Calculated properties

With DFT (r2SCAN), we obtain for an O atom (bonded to 3 In and 1 Ga; 3.16 Å from the defect) at an O vacancy (charge 0; the missing O was bonded to 2 In and 2 Zn; nearest metals Zn at 1.4 Å, Zn at 1.5 Å, In at 2.4 Å, In at 2.6 Å and Zn at 3.6 Å) in amorphous InGaZnO_x (In/Ga/Zn molar ratio 3/1/1) (remark: such values missed their lab check; a learned potential made the glass) a ¹⁷O quadrupole coupling constant (C_Q) of 4.17 MHz and an electric field gradient asymmetry parameter of 0.47.